DFT results

We ran PBE on Ti8Mn4BeOs3 (space group Pm-3m, #221) (remark: doubtful) and found that its density of states within about 0.4 eV of the Fermi level is 0.831 states/eV per atom, its spin polarisation near the Fermi level is -17.64 % and its largest spin moment on one atom is 0.536 μB. We ran PBEsol on B4N3P(010) (space group Cm, #8) (t_film = 5.4 Å) and found that its ionization potential is 5.71 eV.